Calculated properties

Na2HfZr3N6 (Cm) by SOGGA => relative permittivity ε_r (electronic contribution, averaged over directions) 8.125, mean long-wavelength refractive index 2.850
CdZnS2 (P3m1), (0001) plane strained biaxially by -1% by DFT-PBEsol (remark: doubtful) => relative permittivity ε_r (electronic contribution, averaged over directions) 6.244, mean long-wavelength refractive index 2.499
BiSb5WO12 (P1) by DFT-r2SCAN => relative permittivity ε_r (electronic contribution, averaged over directions) 4.960, mean long-wavelength refractive index 2.227
AlZn2SbSO5 (P1) by DFT-PBEsol (remark: doubtful) => relative permittivity ε_r (electronic contribution, averaged over directions) 5.479, mean long-wavelength refractive index 2.341
BiInS3 (P21/m) by DFT-PBEsol => relative permittivity ε_r (electronic contribution, averaged over directions) 10.17, mean long-wavelength refractive index 3.189
Rb2MgICl3 (Immm) by AK13 => relative permittivity ε_r (electronic contribution, averaged over directions) 2.295, mean long-wavelength refractive index 1.515
MgCd3S3Se (P3m1) by r²SCAN+D4 => relative permittivity ε_r (electronic contribution, averaged over directions) 5.139, mean long-wavelength refractive index 2.267
In2AlGaSe4 (P1), (001) plane strained biaxially by -0.8% by DFT-PBEsol (remark: doubtful) => relative permittivity ε_r (electronic contribution, averaged over directions) 12.24, mean long-wavelength refractive index 3.498
Be4TeSe3 (Amm2) by DFT-PBEsol => relative permittivity ε_r (electronic contribution, averaged over directions) 6.269, mean long-wavelength refractive index 2.504
α-Si3N4 (P31c) by r²SCAN+D3(BJ) => relative permittivity ε_r (electronic contribution, averaged over directions) 4.016, mean long-wavelength refractive index 2.004, Δn (n_e − n_o) -0.013 [observed: refractive index = 2.1 (α, single crystal); Si3N4 (phase not stated): electronic permittivity = 4]
Cs2KRbAu2P2 (Pm) by AK13 => relative permittivity ε_r (electronic contribution, averaged over directions) 4.922, mean long-wavelength refractive index 2.219
Sn2PAs (R3m) by DFT-PBEsol (remark: doubtful) => relative permittivity ε_r (electronic contribution, averaged over directions) 11.23, mean long-wavelength refractive index 3.352
sodium antimonite (NaSbO2) (C2/c) by DFT-r2SCAN => relative permittivity ε_r (electronic contribution, averaged over directions) 4.080, mean long-wavelength refractive index 2.020
LaYCN2O2 (P3m1) by DFT (LDA) => relative permittivity ε_r (electronic contribution, averaged over directions) 4.218, mean long-wavelength refractive index 2.054, Δn (n_e − n_o) 0.318
NaLiMg2B2N4 (C222) by DFT-r2SCAN => relative permittivity ε_r (electronic contribution, averaged over directions) 2.960, mean long-wavelength refractive index 1.721
RbKS5 (Cm), at the lattice parameters of RbKSe5 by DFT-PBEsol (remark: doubtful) => relative permittivity ε_r (electronic contribution, averaged over directions) 4.773, mean long-wavelength refractive index 2.185
Ba5TeSe4 (Immm) by r²SCAN+D3(BJ) => relative permittivity ε_r (electronic contribution, averaged over directions) 4.885, mean long-wavelength refractive index 2.210
RbLiI2 (Cmcm) by r²SCAN+D3(BJ) => relative permittivity ε_r (electronic contribution, averaged over directions) 2.959, mean long-wavelength refractive index 1.720
Zn2HfO4 (C2/m) by DFT-r2SCAN => relative permittivity ε_r (electronic contribution, averaged over directions) 3.900, mean long-wavelength refractive index 1.975
TiGeO4 (I-4m2), (110) plane strained biaxially by -3.6% by r²SCAN+D3(BJ) => relative permittivity ε_r (electronic contribution, averaged over directions) 4.846, mean long-wavelength refractive index 2.201
Sc4InAl3N8 (R3m) by DFT-PBEsol (remark: doubtful) => relative permittivity ε_r (electronic contribution, averaged over directions) 9.363, lattice thermal conductivity (κ_xx + κ_yy + κ_zz)/3 at 300 K 10.59 W/(m K), phonon thermal conductivity κ_ph in the plane normal to c at 300 K 11.73 W/(m K), κ_ph ∥ c at 300 K 8.297 W/(m K), direction-averaged lattice contribution to the thermal conductivity at 300 K with every element isotopically pure 10.59 W/(m K), mean long-wavelength refractive index 3.060
CaBiAlO4 (C2/m) by r²SCAN+D3(BJ) => relative permittivity ε_r (electronic contribution, averaged over directions) 3.465, mean long-wavelength refractive index 1.861
Cs5AuO2S (P4/mmm) by DFT (LDA) (remark: doubtful) => relative permittivity ε_r (electronic contribution, averaged over directions) 3.802, mean long-wavelength refractive index 1.950
wurtzite gallium(III) phosphide by r²SCAN+D3(BJ)-ATM => relative permittivity ε_r (electronic contribution, averaged over directions) 9.202, mean long-wavelength refractive index 3.033 [observed: GaP (F-43m): electronic permittivity = 9.11 (300 K), refractive index = 3.31]
HfSi2GeO8 (Cmm2), 4.5 GPa by DFT (LDA) => relative permittivity ε_r (electronic contribution, averaged over directions) 4.124, mean long-wavelength refractive index 2.031
CdMgSSe (P3m1) by DFT-PBEsol (remark: doubtful) => relative permittivity ε_r (electronic contribution, averaged over directions) 5.522, mean long-wavelength refractive index 2.350
Cs2RbRhCl6 (Fm-3m), applied [110]–[001] shear of +3% by DFT-r2SCAN => relative permittivity ε_r (electronic contribution, averaged over directions) 2.916, mean long-wavelength refractive index 1.708
Ag2Sc2SSe3 (C2) by DFT-PBEsol => relative permittivity ε_r (electronic contribution, averaged over directions) 7.448, mean long-wavelength refractive index 2.729
LiNbO3-type magnesium metatitanate by r²SCAN+D3(BJ)-ATM => relative permittivity ε_r (electronic contribution, averaged over directions) 4.693, mean long-wavelength refractive index 2.166, Δn (n_e − n_o) -0.113 [observed: MgTiO3 (geikielite (hexagonal), R-3): refractive index = 2.19 (mean index)]
Cs2Rb2BeAsP (R3m), +1.5% biaxial strain in the (0001) plane by DFT-PBEsol (remark: doubtful) => relative permittivity ε_r (electronic contribution, averaged over directions) 4.928, mean long-wavelength refractive index 2.220
Rb2Mg2H4ClF (I4/mmm) by DFT-PBEsol => relative permittivity ε_r (electronic contribution, averaged over directions) 3.361, mean long-wavelength refractive index 1.833, Δn (n_e − n_o) -0.083
BaSrSbF (P4/nmm) by EV93 (remark: doubtful) => relative permittivity ε_r (electronic contribution, averaged over directions) 6.454, mean long-wavelength refractive index 2.541